compound	space group	system	theory	remark	surface energy per unit area [J/m^2]
(001) Bi₂Pd₅Sr surface	Immm	17.2 Å film	optB86b-vdW	doubtful: it includes the strain energy of another functional's geometry	1.10
RhNi3	I4/mmm	(100) surface, 5.3 Å film	HSEsol	doubtful: it includes the strain energy of another functional's geometry	2.13
(112̄0) HfN₄NbZr₂ surface	R3̄m	8.0 Å film	PBEsol	-	2.87
(110) MgTiZn₂ surface	Fm3̄m	4.5 Å film	LDA	doubtful: it includes the strain energy of another functional's geometry	1.29